DFT results

According to HSE06, VPd3Se4 in P-43m (lattice parameters set to VNi3Se4 values) (remark: without LO-TO splitting) has a maximum zone-center phonon frequency (no LO-TO splitting) of 288 cm-1.

At the MACE-MPA-0 (machine-learned potential) level, TaW4Ru in P-3m1 (remark: without LO-TO splitting) shows a maximum zone-center phonon frequency (no LO-TO splitting) of 176 cm-1.

At the PBEsol level, Ba2MgAu in Amm2 (remark: without LO-TO splitting) shows a maximum zone-center phonon frequency (no LO-TO splitting) of 211 cm-1.

At the rVV10 level, PN2F5 in Immm (remark: without LO-TO splitting) shows a maximum zone-center phonon frequency (no LO-TO splitting) of 2322 cm-1.

According to r2SCAN+D3(BJ), 3R-YCuO2 (-1% uniaxial deformation along [11-20]) (remark: without LO-TO splitting) has a maximum zone-center phonon frequency (no LO-TO splitting) of 688 cm-1.

According to rVV10, HfZrTiS6 in P312 (on the lattice of HfZrTiSe6) (remark: without LO-TO splitting) has a maximum zone-center phonon frequency (no LO-TO splitting) of 301 cm-1.

According to PET-OMAD-S (machine-learned potential), PdCuAl2 in P4/mmm (on the lattice of PdCuZn2) (remark: without LO-TO splitting) has a maximum zone-center phonon frequency (no LO-TO splitting) of 374 cm-1.

At the PBEsol level, Cs4Mg2Cd2As3P in Fmm2 (remark: without LO-TO splitting) shows a maximum zone-center phonon frequency (no LO-TO splitting) of 268 cm-1.

At the PBEsol level, Sr2Cu in Pnnm (remark: without LO-TO splitting) shows a maximum zone-center phonon frequency (no LO-TO splitting) of 139 cm-1.

At the PBEsol level, PdNi2Ga in P4/mmm (remark: without LO-TO splitting) shows a maximum zone-center phonon frequency (no LO-TO splitting) of 267 cm-1.

According to PBEsol, Zr3In in Pmmm (remark: without LO-TO splitting) has a maximum zone-center phonon frequency (no LO-TO splitting) of 190 cm-1.

At the r2SCAN level, CaPdAlSi2 in I-4m2 (biaxially strained by +3.6% in the (100) plane, cell otherwise fixed) (remark: without LO-TO splitting) shows a maximum zone-center phonon frequency (no LO-TO splitting) of 364 cm-1.